thermal atomic layer deposition of Mo on Mo(110) using Mo(C6H6)(CO)3, NH3 and H2, pulsed in that order, doses: 10 Pa for 2 s then 100 Pa for 10 s then 100 Pa for 10 s, with 5 s purges / a mean-field microkinetic model on r2SCAN+rVV10//rev-vdW-DF2 (worse than guessing on published processes) (remark: this model missed its lab check; the model has no sink for the precursor's carbon, so any that stays limits growth; no growth of Mo, with solid MoC favoured; that may be false, as this functional puts deposition too far uphill; the precursor alone deposits more if its residues can form a compound) / net areal density of Mo atoms added per cycle at 400 °C 0.12 atoms/nm²
thermal ALD of MoSi2 on Si-terminated hexagonal MoSi2(10-11) from MoCl4, then SiCl4, then H2, doses: 10 Pa for 2 s then 100 Pa for 10 s then 100 Pa for 10 s, with 5 s purges / a mean-field microkinetic model on optB88-vdW//rev-vdW-DF2 (worse than guessing on published processes) (remark: this model missed its lab check; some by-products' volatility is assumed; saturation is unsure, as dense layers rebuild the surface; no growth of MoSi2; that may be false, as this functional puts deposition too far uphill) / net areal density of Mo atoms added per cycle at 100 °C 0.00 atoms/nm² / net areal density of Si atoms added per cycle at 100 °C 0.00 atoms/nm²
thermal ALD cycle MoCl5 → purge → SiHCl3 → purge → H2 → purge for Mo3Si on the Si-terminated (110) surface of Mo3Si, doses: 10 Pa for 2 s then 100 Pa for 10 s then 100 Pa for 10 s, with 5 s purges / a mean-field microkinetic model on r2SCAN+rVV10//rev-vdW-DF2 (worse than guessing on published processes) (remark: this model missed its lab check; some by-products' volatility is assumed; etching; that may be false, as this functional puts deposition too far uphill; the amount may depend on the film's assumed reach) / net areal density of Mo atoms added per cycle at 400 °C -0.36 atoms/nm² / net areal density of Si atoms added per cycle at 400 °C -0.12 atoms/nm²